Calculated properties

Crystal	Symmetry	Functional	Calculated band gap [eV]
MnNiP₄	No. 10	TM	0.00